Formula, Space group, System, Functional, Result, experiment
W₃VS₆Se₂, "P3m1, #156", P = 4 GPa, DFT-LDA, magnetic moment 0.03 μB per atom, -
KAlSiO₄, "I-4, #82", "(001)-plane biaxial strain: -1.5%, cell clamped out of plane", mBJ, onset energy of strong light absorption (abs. coeff. 10/μm) 9.581 eV; R(589 nm) 2.998 %; refractive index at 589 nm 1.419; Im(ñ) at 589 nm 0.000; refractive index at 193 nm 1.493; Im(ñ) at 193 nm 0.000, unstrained KAlSiO4 (kaliophilite): refractive index = 1.532 (at 589 nm)
Ag₃CoCu₆Al₂, "Cm, #8", with the lattice vectors of Ru₃CoCu₆Al₂, r2SCAN+rVV10, DOS near EF (about ±0.4 eV) 0.319 states/eV per atom; near-EF spin polarization -11.63 %; largest single-site spin moment (m_max) 1.898 μ_B, -
Rb2ZnSnTe4, I-42m, -1% uniaxial strain along [001], HSE06 hybrid DFT, mean atomic volume 36.1 A^3/atom, -